Computed values

formula & symmetry & system & method & refractive index n at 234 nm from the HSE06 band structure & HSE06 birefringence at 234 nm \\
\hline
ZnAlSbTe & R3m & wavelength: 234 & DFT-HSE06 & 2.43 & 0.055 \\